Simulation summary

Q: What does RPBE ΔSCF on r2SCAN+rVV10 geometries give for a surface Si atom (bonded to H, 4 Ni and Si; 0.2 Å above the adsorbate-free surface's top heavy atom) beside reacted HCl (split into Cl (on Si) and H (on Si)) on clean NiSi(010) surface (indexed in Pnma with b as the shortest axis) (coverage 0.89 per nm²) (remark: its lab check passed, but had no case like this; the thin slab distorts; the surface is metastable, as it has a lower form; other products may be lower)?
A: The core-level Si 2p3/2 binding energy (from the Fermi level, calibrated to one measured line) is 99.23 eV and the core-level Si 2p3/2 binding-energy shift (relative to the substrate's own line) is -0.45 eV.

Q: What does r2SCAN+rVV10 give for the ligand transfer F* + AlCl(CH3)2 → Cl* + AlF(CH3)2, which hands Cl to a top Al atom (originally bonded to 3 O and 3 F; already with 1 Cl in place of as many F) on fluorinated α-Al₂O₃(0001) with 15.3×10¹⁴ F/cm² (1.37 nm² cell) (remark: not checked against measurements)?
A: The adsorption energy before reaction (negative if bound) is -0.41 eV and the reaction energy (from the separated reactants to the separated products, in the surface's lowest form found) is 1.12 eV.

Task: estimate the HSE06 result for B at an interstitial site (Bᵢ) in tetragonal ZrO₂.
Answer: distance from the B atom to its nearest neighbour, O (charge +3) 1.47 Å and distance from the B atom to its nearest neighbour, O (charge -1) 1.48 Å

Task: estimate the PBEsol (partly with r2SCAN force constants) + T-matrix and Boltzmann transport result for a vacancy on the P sublattice of cubic AlP (charge +3, no free-carrier scattering) (remark: the same calculation in r2SCAN missed its lab check on dopants that give free carriers; the defect's scattering is probably a little low; a lower structure may have been missed; this charge state may not be the stable one).
Answer: threshold defect concentration (lowering the lattice thermal conductivity at 300 K by 10%) 3.6e+18 cm⁻³ and threshold defect concentration (lowering the lattice thermal conductivity at 300 K by 50%) 5e+19 cm⁻³

Q: What does r2SCAN + T-matrix and Boltzmann transport give for a substitutional Ca impurity at the Al site (CaAl) in AlN (charge -1, no free-carrier scattering, 1e20 defects/cm³) (remark: this method missed its lab check on dopants that give free carriers; the defect's scattering is probably a little low)?
A: The mean phonon-defect scattering rate (2 THz) is 0.80 ns⁻¹, the mean phonon-defect scattering rate (3 THz) is 6.7 ns⁻¹, the mean phonon-defect scattering rate (4 THz) is 70 ns⁻¹, the mean phonon-defect scattering rate (6 THz) is 170 ns⁻¹, the mean phonon-defect scattering rate (8 THz) is 93 ns⁻¹ and the mean phonon-defect scattering rate (12 THz) is 62 ns⁻¹.

Task: estimate the HSE06 on r2SCAN geometries result for the Frank partial at the edge of an interstitial-type faulted loop in BP (F-43m, #216) (Burgers vector 1/3⟨111⟩, line along ⟨110⟩, fault plane (111), core structure: 5/7 ring, with every atom fourfold, dipole array with cores 16 Å apart) (remark: not checked against measurements; the cell has little or no gap, so it may not be converged; an electronic state is unsure).
Answer: line energy (core, elastic and stacking fault parts, mean of the B and P cores) 2.294 eV/Å

Task: estimate the r2SCAN+rVV10 + harmonic transition-state theory on rescaled r2SCAN geometries and vibrations result for Cᵢ migration in Ni₃Si (Pm-3m, #221) (remark: not checked against measurements).
Answer: log10 of the diffusivity in m²/s (100 °C) -33.9, log10 of the diffusivity in m²/s (400 °C) -21.0, log10 of the diffusivity in m²/s (800 °C) -14.9, activation energy of diffusion (Arrhenius slope at 400 °C) 2.16 eV and log10 of the diffusion prefactor D0 in m²/s (400 °C) -4.9

Task: estimate the PBEsol on rescaled r2SCAN geometries result for a free-standing 0.23 nm thick (10-10) film of Ru (P63/mmc) (2 atomic layers, both faces Ru-terminated and cut 0.78 Å above the next layer) (remark: not checked against measurements; the relaxation wasn't fully converged).
Answer: excess energy over the bulk crystal (0 K) 2.399 eV/atom and excess energy per nominal surface area (0 K) 3.37 J/m²

Q: What does r2SCAN on r2SCAN+rVV10 geometries give for an N atom (bonded to 2 C and Hf, and to Hf of the surface; one of 2 alike) of intact adsorbed Hf(NMe2)4 on hydroxylated m-HfO₂(-111) with terminal and bridging OH coverages of 2.3 and 2.3 nm⁻² (coverage 0.76 per nm²) (remark: at best metastable, as a reacted form is lower)?
A: The Bader charge of N (ground state) is -1.27 e, the Bader charge of N (with the core hole, counting its charge) is -1.20 e, the adsorbate's gain of Bader electrons with the core hole (which overstates the charge transfer) is 0.21 and the range of the initial-state N 1s shifts over the like atoms (highest less lowest) is 0.10 eV.

Q: What does TASK on r2SCAN+rVV10 geometries give for hexagonal 2H-MoS₂ (P63/mmc) with Mo sites 2% occupied by V (3.7×10²⁰ dopants/cm³) (bulk layered crystal, periodic array of neutral dopants, at the undoped r2SCAN+rVV10 lattice, no spin-orbit coupling) (remark: the same calculation in HSE06 missed its lab check; the band edge that is followed isn't the host's outermost in this method)?
A: The computed change in the band gap on doping (between the host-like band edges) is -0.035 eV.

Q: What does r2SCAN+rVV10 give for a tetragonal KNbO₃(001) film (space group P4mm) between two short-circuited RuO₂-terminated SrRuO₃(001) electrodes (17 cation planes thick, ending in KO, cubic perovskite SrRuO3 strained to fit the film, abrupt single-domain model, at the interface that the polarization points toward) (remark: not checked against measurements)?
A: The areal density of contacts from the film's O to the electrode's Ru is 6.3 per nm², the shortest length of contacts from the film's O to the electrode's Ru is 1.97 Å, the mean length of contacts from the film's O to the electrode's Ru is 1.97 Å, the areal density of contacts from the film's K to the electrode's O is 25.4 per nm², the shortest length of contacts from the film's K to the electrode's O is 2.81 Å and the mean length of contacts from the film's K to the electrode's O is 2.81 Å.

Task: estimate the PBEsol ΔSCF on r2SCAN geometries result for Ti on Si's site in diamond cubic Si (Fd-3m) (charge 0, atom: Si with 3 Si at 2.34 Å and 1 Ti at 2.51 Å, 2.5 Å from the defect) (remark: such values missed their lab check; one k-point can split like atoms by about 0.3 eV; the frozen core may make Si's shifts 10 to 20% too large).
Answer: core-level Si 2p binding-energy shift (relative to the perfect crystal) -0.58 eV